Calculated properties

## tetragonal ScNbSn [P4/nmm]
OFR2 results
energy of formation: -0.47 eV/atom

## monoclinic Cs<sub>2</sub>LaBiSe<sub>4</sub> [P2/m]
SG4 results
remark: doubtful: it includes the strain energy of another functional's geometry
energy of formation: -1.24 eV/atom

## trigonal Cd<sub>3</sub>Hg<sub>3</sub>Se<sub>5</sub>Te [P3m1]
PET-OMAD-S (machine-learned potential) results
energy of formation: -0.36 eV/atom

## SrCa2Cd [P4mm]
TM results
remark: doubtful: it includes the strain energy of another functional's geometry
energy of formation: -0.12 eV/atom

## orthorhombic Ru<sub>2</sub>ZnAl<sub>3</sub> [Cmmm]
DFT-LDA results
energy of formation: -0.51 eV/atom

## monoclinic Pb<sub>5</sub>Se<sub>4</sub>Te [C2/m]
rev-vdW-DF2 results
remark: doubtful: it includes the strain energy of another functional's geometry
energy of formation: -0.54 eV/atom

## InAu2Sb [R-3m]
PET-OMat-S (machine-learned potential) results
remark: doubtful: it relaxed to a cell whose proportions differ from the given one's by over 8%
energy of formation: -0.10 eV/atom

## hexagonal Mg<sub>3</sub>PtAl<sub>3</sub>Si<sub>2</sub> [P-62m]
TM results
energy of formation: -0.39 eV/atom

## orthorhombic Nb<sub>4</sub>CN [Cmmm]
DFT (PBEsol) results
energy of formation: -0.73 eV/atom

## tetragonal Hf<sub>4</sub>RhAg [P4/mmm]
DFT-LDA results
energy of formation: -0.38 eV/atom

## NbNiCu [I4mm]
DFT (PBEsol) results
energy of formation: -0.07 eV/atom

## rhombohedral HgZnSeTe [R3m]
SevenNet-l3i5+D3(BJ) (machine-learned potential) results
energy of formation: -0.30 eV/atom

## rhombohedral BaHfS<sub>3</sub> [R-3c]
WC results
remark: doubtful: it includes the strain energy of another functional's geometry
energy of formation: -1.90 eV/atom

## tetragonal BeGeN<sub>2</sub> [I-42d]
revTPSS results
remark: doubtful: it includes the strain energy of another functional's geometry
energy of formation: -0.62 eV/atom

## AlGa4P4Sb [R3m]
r2SCAN-L results
remark: doubtful: it includes the strain energy of another functional's geometry
energy of formation: -0.43 eV/atom

## tetragonal RhCu [P4/nmm]
DFT-LDA results
energy of formation: 0.05 eV/atom